Computed values

potassium mercury antimonide K₄HgSb₂ [R-3m] | PET-OMAD-S+D3(BJ) (machine-learned potential) | formation energy per atom -0.41 eV per atom
cesium rubidium lutetium oxide CsRbLu₂O₄ [P-6m2] | MACE-MPA-0 (machine-learned potential) | formation energy per atom -2.85 eV per atom
VWSi₂C₄ [P3m1] | DFT-r2SCAN | formation energy per atom 0.03 eV per atom
AlGa₃SbAs₃ [P3m1] | r2SCAN+SOC | formation energy per atom -0.40 eV per atom
Rb₂AsBr₅ [I4mm] | MACE-MPA-0 (machine-learned potential) | formation energy per atom -1.30 eV per atom
Sc8Zr2MgZn [I4/mmm] | r2SCAN+SOC | formation energy per atom -0.04 eV per atom
YCuMnGe2 [I-4m2] | N12 | formation energy per atom -0.55 eV per atom
Hf₄CB₃ [P4/mmm] | DFT-HSE06 (remark: doubtful: it includes the strain energy of another functional's geometry) | formation energy per atom -0.56 eV per atom
sodium barium arsenide NaBaAs [F-43m] | DFT-r2SCAN | formation energy per atom -1.03 eV per atom
intermetallic Ti₂NiAg [P4mm] | DFT-r2SCAN | formation energy per atom -0.15 eV per atom
titanium nickel silicide TiNiSi [P-62m] | MACE-MPA-0 (machine-learned potential) | formation energy per atom -0.80 eV per atom
ZrNbAl4 [P6/mmm] | DFT (LDA) | formation energy per atom -0.31 eV per atom
aluminum boride Al₂B [P-3m1] | PET-OMat-S (machine-learned potential) | formation energy per atom 0.02 eV per atom
francium cesium scandium fluoride Fr₂CsScF₆ [I4/m] | DFT-r2SCAN | formation energy per atom -3.53 eV per atom
Zn₃Mg₂STe₄ [R3m] | r2SCAN+D3(BJ)-ATM (remark: doubtful: it includes the strain energy of another functional's geometry) | formation energy per atom -0.84 eV per atom
titanium niobium carbide Ti₅NbC₃ [P31m] | DFT-r2SCAN | formation energy per atom -0.73 eV per atom
magnesium cadmium zinc telluride Mg₂CdZnTe₄ [R3m] | DFT-HSE06 | formation energy per atom -0.81 eV per atom
SrBa₃N₄Cl₂ [P1] | DFT-HSE06 | formation energy per atom -1.21 eV per atom
intermetallic MgScZn₂ [Fm-3m] | DFT-PBEsol | formation energy per atom -0.31 eV per atom
Co₂YBGe [I4mm] | DFT-HSE06 (remark: doubtful: it includes the strain energy of another functional's geometry) | formation energy per atom -0.35 eV per atom
intermetallic Ti₃Ni₂Au₃ [P-62m] | DFT-PBEsol | formation energy per atom -0.48 eV per atom
GePbSi₂C₃Sn [Cm] | DFT (LDA) (remark: doubtful: it includes the strain energy of another functional's geometry) | formation energy per atom 0.63 eV per atom
intermetallic AgTaCu₂ [P-6m2] | DFT-r2SCAN | formation energy per atom 0.21 eV per atom
WRuIr2 [Ama2] | DFT-PBEsol | formation energy per atom -0.34 eV per atom
calcium platinum germanide CaPt₂Ge₂ [I4/mmm] | DFT-r2SCAN | formation energy per atom -0.78 eV per atom
chromium tin germanide Cr₃SnGe₂ [P6/mmm] | SevenNet-l3i5 (machine-learned potential) | formation energy per atom 0.05 eV per atom
Na₃BrF₂ [P-3m1] | DFT-PBEsol | formation energy per atom -2.27 eV per atom
AgGaC4N4 [P-43m] | WC | formation energy per atom 0.46 eV per atom
MgMnPt4Au2N2 [I4/mmm] | DFT-HSE06 (remark: not the ground state) | formation energy per atom -0.06 eV per atom
Ge₆S₂Te₃Se [Cm] | PET-MAD-S 1.6 (machine-learned potential) | formation energy per atom -0.09 eV per atom
Zn₄Mg₂Se₃Te₃ [P3m1] | OFR2 | formation energy per atom -0.75 eV per atom
HgCl2 [P3m1] | rVV10 | formation energy per atom -0.73 eV per atom; vs observed: HgCl2 (orthorhombic, Pnma): formation enthalpy = -224.3 kJ/mol